First-principles data

Compound, Symmetry, System, Method, Result
SnNi2S3 (tin nickel sulfide), P-3m1, -, PBEsol, density of states within about 0.4 eV of the Fermi level 0.562 states/eV per atom; spin polarisation near the Fermi level 1.78 %; shear modulus (Hill average) 30.61 GPa; Young's modulus (Hill average) 80.16 GPa; elastic constant C11 122.1 GPa; elastic constant C12 59.56 GPa
Ni4Si (nickel silicide), I4/m, "Zn_Ni center, with 25% zinc", HSE12s, density of states within about 0.4 eV of the Fermi level 0.288 states/eV per atom
Pt8Cu, I4/mmm, "neutral Pt vacancy (next to 2 Cu and 10 Pt), 27-atom cell", HSE06, density of states within about 0.4 eV of the Fermi level 0.766 states/eV per atom
Ti8C3N5, P-1, "neutral Va_N center (site 1 of 3), 32-atom simulation cell", r2SCAN, density of states within about 0.4 eV of the Fermi level 0.333 states/eV per atom
Cr-Cu-Al compound CrCuAl, P4/nmm, "Ga_Al center, 1 in every 8 substituted", optB86b-vdW, density of states within about 0.4 eV of the Fermi level 0.464 states/eV per atom
La6CuSe5, C2/m, "neutral Se vacancy (site 1 of 3), 36-atom cell", r2SCAN, density of states within about 0.4 eV of the Fermi level 0.683 states/eV per atom
La-Sc-Al compound LaScAl4, F-43m, -, BLYP, density of states within about 0.4 eV of the Fermi level 0.627 states/eV per atom
Na3VBr6 (sodium vanadium bromide), C2, "neutral Va_Br center (site 2 of 3), 30-atom simulation cell", PBEsol, density of states within about 0.4 eV of the Fermi level 0.420 states/eV per atom; spin polarisation near the Fermi level 100 %; net spin moment of the cell 7 μB; largest spin moment on one atom 2.134 μB
face-centered cubic Pt, -, -, rev-vdW-DF2, density of states within about 0.4 eV of the Fermi level 1.540 states/eV per atom
Ba3GaO5 (barium gallium oxide), I4/mcm, -, r2SCAN+D3(BJ), density of states within about 0.4 eV of the Fermi level 1.020 states/eV per atom
Ca-Pt-Ga compound CaPt4Ga6, P-6m2, -, HSE06, density of states within about 0.4 eV of the Fermi level 0.309 states/eV per atom
Ru-Ir compound RuIr5, Cmmm, -, r2SCAN+SOC, density of states within about 0.4 eV of the Fermi level 0.846 states/eV per atom